DFT results

YScO3 (space group Pm-3m) by SevenNet-0 (machine-learned potential) => relative energy vs. the P3m1 polymorph 374.2 meV/atom
WHfO$_5$ (space group Pm), under biaxial strain of +0.75% in the (100) plane by DFT-PBE => volume 14.2 Å³ per atom
Nb$_5$CN$_4$ (space group R$\bar{3}$m), pressure: 9 GPa by DFT-r2SCAN => volume 10.6 Å³ per atom
B$_4$N$_3$P (space group Cm), under biaxial strain of -1.5% in the (001) plane by DFT-r2SCAN => volume 7.2 Å³ per atom
BVO$_4$ (space group I$\bar{4}$), uniaxially strained by +1.6% along [110], zero transverse strain by DFT-PBEsol => mean nearest-neighbor separation 1.500 Å, shortest O nearest-neighbour distance 1.459 Å, d$_{max}$ from O to its first coordination shell 1.460 Å
Ru9Pt (space group P-6m2) by DFT-PBE => calculated energy gap 0.00 eV
Ag$_2$Sr (space group Imma), under biaxial strain of +3% in the (001) plane by SevenNet-l3i5 (machine-learned potential) => strain energy 6.583 meV/atom, mean in-plane stress σ$_∥$ (positive = tensile) 1.265 GPa
GaVCGe (space group P3m1) by DFT-PBE => volume 16.0 Å³ per atom
Ti2V2Si3Pd (space group Pm) by PET-OMat-S (machine-learned potential) => Voigt–Reuss–Hill shear modulus 57.89 GPa, VRH-averaged elastic modulus E 154.1 GPa, polycrystalline Poisson's ratio ν (Hill average) 0.331, polycrystalline P-wave velocity 6.467 km/s, S-wave velocity of the polycrystalline material 3.249 km/s, θ$_D$ from elastic constants 442.9 K
Cu$_2$AgNi (space group P2) by EAM (force field) => Voigt–Reuss–Hill shear modulus 22.12 GPa, VRH-averaged elastic modulus E 62.34 GPa, polycrystalline Poisson's ratio ν (Hill average) 0.409, polycrystalline P-wave velocity 3.972 km/s, S-wave velocity of the polycrystalline material 1.557 km/s, θ$_D$ from elastic constants 221.4 K
Sn5MgO6 (space group P4mm) by PBE+D3(BJ) => electron effective mass 0.34 m₀
Ga$_4$InYN$_6$ (space group Cm) by DFT-PBE => E$_{form}$ -0.53 eV atom⁻¹